DFT-PBEsol gives K3LiCr2O8 (space group P-3m1, No. 164) a lowest Γ-point phonon frequency excluding acoustic modes (imaginary reported as negative) of 40.50 cm-1.
PET-OMat-S (machine-learned potential) gives ScHg3C (space group Pm-3m, No. 221) a lowest Γ-point phonon frequency excluding acoustic modes (imaginary reported as negative) of -72.80 cm-1.
rigid-ion Morse (force field) gives ilmenite ZnSnO3 ((0001) in-plane biaxial strain of +2%) a lowest Γ-point phonon frequency excluding acoustic modes (imaginary reported as negative) of 114.0 cm-1.
PET-MAD-S 1.6+D3(BJ) (machine-learned potential) gives PbZnSiSe4 (space group I-4) a lowest Γ-point phonon frequency excluding acoustic modes (imaginary reported as negative) of 40.92 cm-1.
MACE-MPA-0 (machine-learned potential) predicts that AlGaB2N4 (space group P-42m, No. 111) has a lowest Γ-point phonon frequency excluding acoustic modes (imaginary reported as negative) of 245.9 cm-1.
PET-OMat-S (machine-learned potential) predicts that InAlPSb (space group Pmm2) (+2% biaxial strain in the (001) plane) has a lowest Γ-point phonon frequency excluding acoustic modes (imaginary reported as negative) of 67.50 cm-1.
PET-OMat-S (machine-learned potential) predicts that ScNbSi2 (space group Amm2) has a lowest Γ-point phonon frequency excluding acoustic modes (imaginary reported as negative) of 90.66 cm-1.
PET-OMAD-S (machine-learned potential) predicts that In2PSb (space group P-4m2, No. 115) has a lowest Γ-point phonon frequency excluding acoustic modes (imaginary reported as negative) of 49.18 cm-1.